Compound & Theory & Remark & Enthalpy of activation at 298 K (doublet pathway, from separated reactants) [kJ/mol] \\
\hline
abstraction Al(CH$_3$)$_2$Cl(g) + NH$_2$(g) → Al(CH$_2$)(CH$_3$)Cl(g) + NH$_3$(g) & PBE0-D3(BJ)//ωB97X-D3(BJ) & the same calculation in ωB97M-V missed its lab check on activation energies; the saddle lies below the separated products & -49.0 \\